Sr2NiMoO6 (I4/m); PBEsol+DMFT at 600 K; magnetic-ion share of the DOS at whichever edge of that gap has the smaller share: 1 %
Bi$_{2}$ScU$_{3}$Te$_{3}$ (P6$_{3}$/mcm, no. 193); r2SCAN+rVV10; current spin polarization P (majority minus minority): -15 %
A-type Eu$_{2}$O$_{3}$ (P$\bar{3}$m1, no. 164); DFT-r2SCAN; magnetic moment per atom: 2.40 Bohr magnetons per atom
Li2PbF6 (R-3); r2SCAN+rVV10; bulk modulus: 30 GPa